First-principles data

Within r²SCAN+U, NiCuF6 (P-1) is found to have a bulk elastic modulus of 57 GPa.